r²SCAN run on Ru3 Si1 (No. 123), dilute solid solution of beryllium finished: beryllium heat of solution = -0.95 eV, solution energy of Be at the solubility limit = 0.29 eV, lattice volume change per dissolved beryllium atom = -3.5 Å3
PBEsol run on iridium diboride (No. 59), dilute solid solution of beryllium finished: beryllium heat of solution = -0.56 eV, solution energy of Be at the solubility limit = 0.68 eV, lattice volume change per dissolved beryllium atom = 1.6 Å3